CoAuCu4Sn6 in P-3m1, (10-10) surface, 10.6 Å film by r2SCAN => E_vac − E_F 4.39 eV
WPtAu in P4/nmm, #129, (100) facet, slab thickness = 9.7 Å by r2SCAN => E_vac − E_F 4.77 eV
CoPt₂Cu in P4/mmm, #123, (110) facet, slab thickness = 7.6 Å by HSE06 (remark: doubtful: the cells may be in different spin or electronic states, so their differences needn't come from the stated change) => E_vac − E_F 4.89 eV
ZrCoBC, slab model of the (100) surface, thickness: approx. 10 Å, indexing: ordered cell by HSE06 => E_vac − E_F 4.35 eV